Calculated properties

[PBEsol+DMFT] SnCoSc2Ge (C2/m, #12): largest long-lived d-shell local moment in the paramagnetic state = 0.126 μB, largest equal-time local magnetic moment of any d shell = 1.395 μB, quasi-particle mass in units of the bare band mass = 1.140
[rev-vdW-DF2] β-PbO (Pbcm, #57), +0.8% uniaxial strain along [001] (remark: doubtful): hole eff. mass (directional harmonic avg.) = 2.102 m0
[DFT-PBEsol] Ba5P2OSe (P4/mmm): lowest zone-center optical phonon frequency (negative if imaginary) = -109.3 1/cm
[HSE12] Cd2CaS3 (C2/m, #12): bulk modulus = 74 GPa